Calculated properties

Compound	System	Method	Remark	O K-edge XAS peak cross-section (1st of 2 peaks) [Mb]	O K-edge absorption cross section at the 2nd of 2 peaks [Mb]
amorphous InGaZnO$_{4}$ with a low mass density of 5.53 g cm⁻³	O atom (neighbours Ga at 1.88 Å (which has 4 O), In at 2.12 Å (5 O), In at 2.18 Å (5 O); 2.89 Å from the defect) at an O vacancy (charge +2; the missing O was bonded to 3 In; nearest metals In at 2.3 Å, In at 2.4 Å, In at 3.0 Å, Ga at 3.5 Å and In at 3.6 Å), broadening of 1 eV, energy axis shifted so the ZnO peak matches experiment	r2SCAN with half a core hole	not checked against measurements; a learned potential made the glass; includes a lasting rearrangement of the glass	0.92	0.84